uncharged 180° domain wall in a CuInP2S6-type monolayer of CuInP2S6, at -2% biaxial strain, started between two rows of mobile ions, two walls per 4 cells by LDA (remark: not checked against measurements; the wall may be at a saddle, and functionals differ widely) → σDW (negative if stripe domains are more stable) -6.09 meV/Å, wall width (from the steepest gradient between rows) 5.1 Å, ratio of the peak polar displacement between domain walls to that of the monodomain layer 1
an uncharged 180° domain wall in an NbOI2-type monolayer of NbOBr2, at +2% strain along the metal-oxygen chain axis with the other axis held, started within a pair of chains, two walls per 4 cells by LDA (remark: not checked against measurements; the wall may be at a saddle, and functionals differ widely) → σDW (negative if stripe domains are more stable) 0.88 meV/Å, wall width (from the steepest gradient between rows) 3.1 Å, ratio of the peak polar displacement between domain walls to that of the monodomain layer 1
uncharged 180° domain wall in a CuInP2S6-type monolayer of CuInP2Se6, at +4% biaxial strain, started between two rows of mobile ions, two walls per 2 cells by LDA (remark: not checked against measurements; the wall may be at a saddle, and functionals differ widely) → σDW (negative if stripe domains are more stable) -5.95 meV/Å, ratio of the peak polar displacement between domain walls to that of the monodomain layer 1.03
uncharged 180° domain wall in an SnS-type monolayer of SnSe, at +4% strain along the armchair axis with the other axis held, started between two rows, two walls per 10 cells by GGA-PBEsol (remark: not checked against measurements; the walls overlap; the wall may be at a saddle, and functionals differ widely) → σDW (negative if stripe domains are more stable) 15.36 meV/Å, ratio of the peak polar displacement between domain walls to that of the monodomain layer 0.84
an uncharged 180° domain wall in an NbOI2-type monolayer of NbOI2, at +2% strain along the metal-oxygen chain axis with the other axis held, started between two pairs of chains, two walls per 2 cells by r2SCAN+rVV10 (remark: not checked against measurements; the wall may be at a saddle, and functionals differ widely) → σDW (negative if stripe domains are more stable) 0.37 meV/Å, ratio of the peak polar displacement between domain walls to that of the monodomain layer 0.99
an uncharged 180° domain wall in an NbOI2-type monolayer of NbOCl2, started within a pair of chains, two walls per 4 cells by LDA (remark: not checked against measurements; the wall may be at a saddle, and functionals differ widely) → σDW (negative if stripe domains are more stable) 0.35 meV/Å, wall width (from the steepest gradient between rows) 3.4 Å, ratio of the peak polar displacement between domain walls to that of the monodomain layer 0.98
uncharged 180° domain wall in an SnS-type monolayer of SnS, at +2% strain along the armchair axis with the other axis held, started between two rows, two walls per 10 cells by r2SCAN+rVV10 (remark: not checked against measurements; the wall may be at a saddle, and functionals differ widely) → σDW (negative if stripe domains are more stable) 69.13 meV/Å, wall width (from the steepest gradient between rows) 3.2 Å, ratio of the peak polar displacement between domain walls to that of the monodomain layer 1.01
uncharged 180° domain wall in an SnS-type monolayer of GeSe, started between two rows, two walls per 10 cells by r2SCAN+rVV10 (remark: not checked against measurements; the wall may be at a saddle, and functionals differ widely) → σDW (negative if stripe domains are more stable) 160.98 meV/Å, wall width (from the steepest gradient between rows) 3.7 Å, ratio of the peak polar displacement between domain walls to that of the monodomain layer 1.03